DFT results

diamond cubic Si (Fd3̄m), Te_Si-S_Si associate, charge +1, spin 1/2, about Cs symmetry, nucleus: Si with 1 S at 2.31 Å and 3 Si at 2.33 to 2.35 Å, with the most spin, mean of 2 alike by PBEsol on HSE06 geometries (remark: probably depends on the cell's size; sensitive to the k-mesh) -> Voronoi spin population of the atom 0.067 electrons
monoclinic HfO2 (P21/c), S on O's site next to Sc on Hf's site, charge 0, spin 1/2, on the O site with 3 Hf at a mean 2.08 Å, about C1 symmetry, nucleus: Hf with 6 O at 2.04 to 2.21 Å and 1 S at 2.85 Å, 2.85 Å from the atom with the most spin by HSE06 hybrid DFT (remark: this charge is never the stable one) -> Voronoi spin population of the atom 0.026 electrons, spin-up minus spin-down p occupation in the atom's PAW sphere 0.001 electrons, atomic d spin population ρ_d (PAW sphere) 0.012 electrons